First-principles data

compound  symmetry  method  theoretical offset of the absorption onset above the band gap [eV]  threshold energy for direct absorption of 10 per micrometer [eV]  direct-transition absorption coefficient α(589 nm) [per μm]  theoretical maximum power conversion efficiency of a 0.5 μm thick solar cell from direct absorption [%]
Ba6Bi2SbN  P21/c  r2SCAN+rVV10 shifted to the HSE06 gap  0.24  1.77  24  25.0
YVSe2S2  P-1  r2SCAN+rVV10 shifted to the HSE06 gap  0.37  2.40  1.3  18.3
Rb2PtF8 (rubidium platinum fluoride)  C2/m  r2SCAN shifted to the HSE06 gap  0.02  2.41  0.015  10.4
CsTlMoCl6  P312  r2SCAN+U+rVV10 shifted to the HSE06 gap  0.00  1.27  1.6  24.3
InTeS  P21/c  r2SCAN+rVV10 shifted to the HSE06 gap  0.61  2.03  14  7.7
Ba2AcPaAs4 (barium actinium protactinium arsenide)  P2/m  r2SCAN+rVV10 shifted to the HSE06 gap  0.35  1.27  31  11.9
YO2  P-1  r2SCAN shifted to the HSE06 gap  0.21  2.70  0.00  8.9
Cs2HgH2Br6  C2/m  r2SCAN+rVV10 shifted to the HSE06 gap  0.83  4.08  0.00  2.1
CsCeTe4 (cesium cerium telluride)  P4/nbm  r2SCAN+rVV10 shifted to the HSE06 gap  0.78  1.82  1.7  12.3
KTlIn2Cl4 (potassium thallium indium chloride)  P2/m  r2SCAN+rVV10 shifted to the HSE06 gap  0.07  3.55  0.00  10.1
YAgOS  R-3m  r2SCAN shifted to the HSE06 gap  0.26  3.65  0.016  13.4
CuGaSeS  Cc  r2SCAN shifted to the HSE06 gap  0.13  2.89  3.7  24.8